{"compound": "dangling bond on an As atom back-bonded to one As, one Ga and one In, near the interface between Al2O3 and In0.5Ga0.5As(001) terminated by As", "system": "1.4 Å into the In0.5Ga0.5As from interface 2, the lower As-terminated (001) face of In0.5Ga0.5As against Al2O3, total charge 0, reaction: As-H → bare As + H on a nearby anion", "method": "HSE06", "remark": "one path at one site in one model; not checked against measurements", "forward barrier [eV]": 0.63, "reverse barrier [eV]": 0.17, "reaction energy (final less initial state) [eV]": 0.47}
{"compound": "beryllium-doped ZrO2 in the polar Pca2_1 phase, Be on 3.12% of cation sites with compensating V_O on 1.56% of O sites", "system": "(001) film at -2% biaxial strain, one quasi-random Zr31BeO63 cell, single domain, axis 1 the long one and 3 along the polarization as counted from fluorite", "method": "r2SCAN+rVV10", "clamped-ion elastic constant C33 [GPa]": 442}
{"compound": "bond scission step CF3C(O)CHC(CF3)O* → CF3C(O)CC(CF3)O* + H* on Ru(0001)", "system": "hfac: hexafluoroacetylacetonate", "method": "r2SCAN+rVV10//rev-vdW-DF2", "remark": "not checked against measurements", "reaction energy (each species adsorbed separately) [eV]": 0.08}
{"compound": "GaAl7N8", "space_group": "Cm", "system": "Fe on Al's site, an ordered alloy, on the 2a site with 4 N neighbours at a mean 1.90 Å", "method": "r2SCAN", "unpaired electrons (charge +2)": 3, "unpaired electrons (charge +1)": 4, "unpaired electrons (charge 0)": 5, "unpaired electrons (charge -1)": 4, "local moment on the Fe atom (charge +2, in its PAW sphere) [μB]": 2.70, "local moment on the Fe atom (charge +1, in its PAW sphere) [μB]": 3.38}
{"compound": "lutetium-doped HfO2 in the polar Pca2_1 phase, Lu on 6.25% of cation sites with compensating V_O on 1.56% of O sites", "system": "(001) film at 0% biaxial strain, one quasi-random Hf30Lu2O63 cell, single domain, axis 1 the long one and 3 along the polarization as counted from fluorite", "method": "r2SCAN", "remark": "not checked against measurements", "elastic constant C11 [GPa]": 372, "elastic constant C22 [GPa]": 400, "elastic constant C33 [GPa]": 400, "elastic constant C23 [GPa]": 131, "elastic constant C13 [GPa]": 112, "elastic constant C12 [GPa]": 145}
{"compound": "bare Si(100), with buckled dimers (p(2×2))", "system": "C atom (in C9H24HfN3; bonded to 2 H, N and C; one of 3 alike) of the adsorbed product of the step Hf(NEtMe)4 → Hf(NEtMe)3* + NEtMe*, coverage 0.85 per nm²", "method": "r2SCAN ΔSCF on r2SCAN+rVV10 geometries", "remark": "not checked against measurements; the product may have lower forms", "core-level C 1s binding-energy shift (relative to C bonded to 2 H, N and C in gaseous Hf(NEtMe)4) [eV]": 0.16, "initial-state part of the C 1s shift (relative to C bonded to 2 H, N and C in gaseous Hf(NEtMe)4) [eV]": 1.95, "final-state (screening) part of the C 1s shift (relative to C bonded to 2 H, N and C in gaseous Hf(NEtMe)4) [eV]": -1.79}
{"compound": "the gas-phase reaction GeHI3 → GeI3 + H", "method": "a collision-limit estimate on ωB97M-V//PBE0-D3(BJ)", "remark": "not checked against measurements", "log10 of an upper bound on the high-pressure rate constant in s⁻¹ (200 °C)": -15.3, "log10 of an upper bound on the high-pressure rate constant in s⁻¹ (300 °C)": -9.7, "log10 of an upper bound on the high-pressure rate constant in s⁻¹ (400 °C)": -5.7}
{"compound": "amorphous multicomponent oxide with In, Ga and Zn cations in a mole ratio of 1:3:6", "system": "O atom (bonded to 2 In and 2 Zn; 2.95 Å from the defect) at interstitial H (charge -1; as H on metal; nearest metals Zn at 1.7 Å, Zn at 1.7 Å, Ga at 2.6 Å, Zn at 2.7 Å and Ga at 3.0 Å)", "method": "HSE06 on r2SCAN geometries", "remark": "such values missed their lab check; a learned potential made the glass; usually not the lowest form at this charge", "quadrupole coupling C_Q of ¹⁷O [MHz]": 2.73}
{"compound": "isolated O adatom on an unsupported MoSi2N4 monolayer", "method": "dielectric-dependent range-separated hybrid r2SCAN", "most stable charge with Fermi level in mid gap [e]": -1, "highest stable charge [e]": 1, "lowest stable charge [e]": -2}
{"compound": "amorphous HfO2 film surface with an areal OH density of 6.7/nm²", "system": "reaction O-H* + HfCl4 → O-HfCl3* + HCl at a full inhibitor layer of trimethoxy(phenyl)silane (bound by SiPh(OMe)3 + H* → SiC8H11O2* + CH4O; 2.5 per nm²), 1.19 nm² cell", "method": "HSE06-D3(BJ)//r2SCAN+rVV10", "remark": "not checked against measurements; an unconfirmed saddle; one patch of a glass that a learned potential made; other bonds change too", "transition-state energy (relative to the separated reactants) [eV]": 0.30, "activation barrier (from the adsorbed state) [eV]": 1.35, "shift of the transition-state energy by the inhibitor (inhibited less uninhibited surface, each at its best site) [eV]": 2.07}
{"compound": "H adatom on Co/Si-terminated CoSi(100)", "method": "rev-vdW-DF2", "remark": "this method missed its lab check", "formation energy (against H2(g)) [eV]": -0.22}
{"compound": "single gas-phase pair of neutral B and In atoms", "system": "lowest electronic state found, relative to the separate atoms", "method": "scalar-relativistic MP2", "remark": "not checked against measurements", "interaction energy (0.125 Å apart) [eV]": 11137.1, "interaction energy (0.15 Å apart) [eV]": 8112.6, "interaction energy (0.2 Å apart) [eV]": 4797.6, "interaction energy (0.25 Å apart) [eV]": 3026.9, "interaction energy (0.3 Å apart) [eV]": 1988.5, "interaction energy (0.35 Å apart) [eV]": 1361.3}
{"compound": "an O vacancy near the interface of Al2O3 on Al0.25Ga0.75N(0001)", "system": "1.7 Å into the amorphous Al2O3 from interface 2, the N face, (000-1), of Al0.25Ga0.75N against Al2O3, at a site bonded to 3 Al", "method": "r2SCAN", "remark": "one site in one model; the defect moves or rebonds away from this site; a lower structure may be missing; the same calculation in HSE06 missed its lab check", "transition level above valence band of Al0.25Ga0.75N (+2/0) [eV]": 1.93}
{"compound": "wz-AlN:Sr,Hf with 8.33% Sr and 8.33% Hf as percentages of all cation sites", "system": "stress-free, one quasi-random Al40Sr4Hf4N48 cell, single domain", "method": "LDA", "remark": "not checked against measurements", "piezoelectric constant e33 [C/m²]": 1.66, "piezoelectric constant e31 [C/m²]": -0.64, "piezoelectric constant e15 [C/m²]": -0.42, "piezoelectric constant e31,f of a clamped film [C/m²]": -1.33}
{"compound": "reaction Mo(PhEt)2* → Mo(cyclo[C(CHCH3)CHCHCHCHCH])(PhEt)* + H* on Mo(110) precovered with 1.1 PhEt per nm²", "system": "1.75 nm² cell, PhEt: ethylbenzene", "method": "rev-vdW-DF2", "remark": "this method missed its lab check on clean surfaces' barriers; any barrier to entering the layer is left out", "energy of the transition state relative to the gas-phase reactant [eV]": -1.57}
{"compound": "amorphous Ga2O3", "system": "O atom (neighbours Ga at 1.84 Å (which has 4 O), Ga at 1.90 Å (5 O), Ga at 1.91 Å (3 O); 3.06 Å from the defect) at an O vacancy (charge 0; the missing O was bonded to 3 Ga; nearest metals Ga at 1.5 Å, Ga at 1.7 Å, Ga at 2.2 Å, Ga at 3.3 Å and Ga at 3.5 Å), 1 eV broadening, energy scale calibrated to ZnO's measured peak", "method": "LAK with a full core hole on r2SCAN geometries", "remark": "such values missed their lab check; a learned potential made the glass", "onset of the O K-edge absorption (where the cross-section reaches 0.25 Mb) [eV]": 532.74, "centroid of the O K-edge absorption (over 528 to 548 eV) [eV]": 539.05, "peak energy of the O K-edge absorption (1st of 4 peaks) [eV]": 534.7, "peak energy of the O K-edge absorption (2nd of 4 peaks) [eV]": 538.7, "peak energy of the O K-edge absorption (3rd of 4 peaks) [eV]": 543.6, "peak energy of the O K-edge absorption (4th of 4 peaks) [eV]": 546.9}
{"compound": "the reaction SiBr4* → SiBr3* + Br* on Si-terminated C49-TiSi2(021) (axes a < c < b)", "method": "rev-vdW-DF2", "remark": "this method missed its lab check", "activation barrier from the adsorbed reactant [eV]": 0.19, "energy of the transition state relative to the gas-phase reactant [eV]": -0.26}
{"compound": "amorphous Al2O3 film surface with an areal OH density of 7.2/nm²", "system": "reaction [C2H5S2]* + MoO2Cl2 → Cl* + [C2H5S2]MoO2Cl at a full inhibitor layer of 1,2-ethanedithiol (bound by ethanedithiol + OH* → C2H5S2* + H2O; 2.7 per nm²), 1.11 nm² cell, gas at 10 Pa", "method": "transition-state theory on optB88-vdW//r2SCAN+rVV10", "remark": "not checked against measurements; an unconfirmed saddle; one patch of a glass that a learned potential made; the slab has a lower form; with estimated vibrations", "Arrhenius activation energy of the reaction from the adsorbed state (400 °C) [eV]": 0.52, "log10 of the rate constant of the reaction from the adsorbed state in s⁻¹ (400 °C)": 9.3, "log10 of the reaction probability per collision (400 °C)": -1.7}
{"compound": "interstitial H in non-crystalline Ga-Zn oxide of metal ratio Ga:Zn = 2:1", "system": "168-atom sample no. 8, Fermi level at the conduction band minimum, against ½H2", "method": "HSE06", "remark": "a learned potential made the glass; not checked against measurements", "formation energy at the most stable site (charge +1) [eV]": -0.21, "formation energy at the most stable site (charge -1, counting only the hydride at -1) [eV]": -0.03}
{"compound": "C dangling bond with three Si back bonds near the interface of SiO2 on 4H-SiC{0001} polar faces", "system": "0.8 Å into the 4H-SiC from interface 2, the C face, (000-1), of 4H-SiC against SiO2, total charge 0, reaction: C• + NH3 → C-NH2 + H", "method": "r2SCAN+rVV10", "remark": "one path at one site in one model; not checked against measurements", "energy of the initial state relative to the neutral dangling bond alone and NH3 in the gas [eV]": -1.01, "energy of the transition state relative to the neutral dangling bond alone and NH3 in the gas [eV]": 2.28, "energy of the final state relative to the neutral dangling bond alone and NH3 in the gas [eV]": 1.39}
{"compound": "elementary step Al(C2H5)F* → Al(C2H5)* + F* on the Al-terminated (110) surface of γ-TiAl", "method": "harmonic transition-state theory on rev-vdW-DF2", "remark": "this method missed its lab check on barriers", "log10 of the forward rate constant in s⁻¹ (200 °C)": 8.7, "log10 of the forward rate constant in s⁻¹ (300 °C)": 9.5, "log10 of the forward rate constant in s⁻¹ (400 °C)": 10.0, "log10 of the backward rate constant in s⁻¹ (300 °C, per site at unit coverages)": 11.7}
{"compound": "Σ67 [1-10](337) STGB in fcc Ag", "method": "RPBE", "remark": "the same calculation in r2SCAN missed its lab check; a lower structure may exist; may depend on the cell's size", "grain boundary energy [J/m²]": 0.296}
{"compound": "amorphous Si3N4 with 4.3 NH2 and 4.3 NH per nm²", "system": "tricarbonyl(trimethylenemethane)ruthenium adsorbed on a full inhibitor layer of butanoic acid (bound by nPrCOOH + NH2* → C4H7O2* + NH3; 4.3 per nm²), 1.16 nm² cell", "method": "transition-state theory on r2SCAN+rVV10", "remark": "not checked against measurements; one patch of a glass that a learned potential made; the slab has a lower form; with estimated vibrations", "log10 of the rate constant of molecular desorption in s⁻¹ (150 °C)": 12.2}
{"compound": "amorphous In-Ga-Zn oxide (In:Ga:Zn = 1:1:4)", "system": "O atom (bonded to 4 Zn at 1.94 to 2.05 Å), defect-free, quenched sample 4", "method": "LAK on r2SCAN geometries", "remark": "such values missed their lab check; a learned potential made the glass", "quadrupole coupling C_Q of ¹⁷O [MHz]": 3.65}
{"compound": "a-InGaZnO4 at a low density of 4.75 g/cm³", "system": "In atom (neighbours O at 2.09, 2.11, 2.14, 2.14 and 2.29 Å; nearest metal Ga at 3.08 Å; 3.05 Å from the defect) at an O vacancy holding two H (charge +1; as H2; the missing O was bonded to 1 Ga and 2 Zn; nearest metals Ga at 1.8 Å, Zn at 2.6 Å, Zn at 2.8 Å, In at 3.1 Å and Ga at 3.7 Å)", "method": "HSE06 on r2SCAN geometries", "remark": "a learned potential made the glass; the structure isn't a minimum in HSE06; this form is never the stable one in HSE06", "net s spin on the atom (in its PAW sphere) [electrons]": -0.001, "net p spin on the atom (in its PAW sphere) [electrons]": -0.001, "net d spin on the atom (in its PAW sphere) [electrons]": 0.001}
{"compound": "a free-standing (101) film of 6 cation layers cut from rutile (P42/mnm) TiO2", "system": "2×1 cell, with 2 HCl taken up on each face per 50 Å² cell", "method": "one-shot HSE06 on r2SCAN+rVV10 orbitals and geometries", "remark": "not checked against measurements; sensitive to the arrangement of H; one-shot gaps come out too wide in this compound; the k-mesh can miss a band edge", "electron affinity (mean of both faces) [eV]": 4.75, "calculated band gap (counting any surface states) [eV]": 4.06}
{"compound": "wz-AlN:Zn,Ti with 16.7% Zn and 16.7% Ti as percentages of all cation sites", "system": "(0001) film at -2% biaxial strain, one quasi-random Al32Zn8Ti8N48 cell", "method": "r2SCAN", "remark": "the same calculation in r2SCAN+rVV10 missed its lab check", "electromechanical coupling kt² [%]": 2.9}
{"compound": "cubic copper (Cu)", "space_group": "Fm-3m", "system": "pair of substitutional tungsten (replacing copper) and interstitial hydrogen atoms, 108-site supercell, 1.88 Å apart, sharing 4 host neighbours, H beside 5 Cu", "method": "r2SCAN", "remark": "not checked against measurements", "binding energy (positive if they attract) [eV]": 0.142}
{"compound": "alpha-quartz silicon(IV) oxide", "system": "selenium incorporated on the oxygen sublattice (Se_{O}), net spin 2 μB at charge +2 and 1 μB at charge +1, in a metastable form at charge +2", "method": "HSE06", "remark": "such values missed their lab check", "relaxation energy (charge +1, from the geometry of charge +2) [eV]": 1.76}
{"compound": "180° DW on (010) in o-Zr0.911Si0.089O2 (Pca21)", "system": "with the tetragonal pattern reversed and the polar layers in register, which is locally Pbca, one random arrangement of 168 sites", "method": "HSE06 on r2SCAN+rVV10 geometries", "remark": "not checked against measurements; a lower form on the path isn't counted", "wall energy [mJ/m²]": 57}
{"compound": "CaPdSn2", "space_group": "Cmcm", "system": "r2SCAN structure, axes a < c < b", "method": "LAK + Boltzmann transport with a constant mean free path", "remark": "the same calculation in r2SCAN missed its lab check; a component's sign depends on the scattering that is assumed", "ordinary weak-field Hall coefficient at 295 K (negative if electron-like) (field along a) [×10⁻¹⁰ m³/C]": -2.00, "ordinary weak-field Hall coefficient at 295 K (negative if electron-like) (field along b) [×10⁻¹⁰ m³/C]": 4.34, "ordinary weak-field Hall coefficient at 295 K (negative if electron-like) (field along c) [×10⁻¹⁰ m³/C]": 3.03, "ordinary weak-field Hall coefficient at 295 K (negative if electron-like) (averaged over directions) [×10⁻¹⁰ m³/C]": 1.79}
{"compound": "the gas-phase ion-pair formation e⁻ + Mn(EtCp) → Mn⁺ + EtCp⁻ + e⁻", "method": "ωB97M-V//ωB97X-D3(BJ)", "remark": "not checked against measurements", "thermochemical threshold energy at 0 K [eV]": 7.99}